{"compound": "a-InGaZnO₄ obtained at a quenching rate of 3 K ps⁻¹", "system": "O atom (bonded to 1 In and 2 Ga; 3.26 Å from the defect) at an O vacancy (charge +2; the missing O was bonded to 1 In, 1 Ga and 2 Zn; nearest metals Zn at 2.1 Å, In at 2.2 Å, Zn at 2.3 Å, Ga at 2.6 Å and Ga at 3.6 Å)", "method": "LAK on r2SCAN geometries", "remark": "such values missed their lab check; a learned potential made the glass; includes a lasting rearrangement of the glass", "oxygen-17 quadrupolar coupling C_Q [MHz]": 6.15}